First-principles data

crystal  system  method  remark  result
hydrogenated amorphous silicon nitride (SiN:H) with 20% H (modelled as Si44N62H26)  reaction Si-N + HF → Si-F + H-N of one molecule with one Si-N bond, at one 1.76 Å bond picked as typical, with the attacked Si bonded to 4 N, and the leaving N to 3 Si at angles of 120° and 122° to the bond  r2SCAN+rVV10  barely checked against measurements; the glass is a bond-switching model; probably about 0.2 eV too low, to judge by coupled cluster on molecules; the highest of 2 saddles; the attacked bond doesn't fully break; a higher saddle may lie on the way  transition state energy E$_{TS}$ (referenced to the free gas and pristine glass) 0.56 eV; activation energy E$_{a}$ from the lowest-energy pre-reaction state at the bond 0.97 eV
clean (0001) facet of Ru  reaction [C2H3O2]* + Hf(NMe2)4 → NMe2* + [C2H3O2]Hf(NMe2)3* (Hf(NMe2)4 = tetrakis(dimethylamido)hafnium) at a full inhibitor layer of acetic acid (bound by AcOH → C2H3O2* + ½ H2; 7.6 per nm²), less one molecule per cell,, lateral cell area: 1.57 nm²  rev-vdW-DF2//r2SCAN+rVV10  not checked against measurements  ΔE$_{TS}$ (vs. separated reactants) 1.86 eV; activation energy E$_{a}$ referenced to the adsorbed state 2.38 eV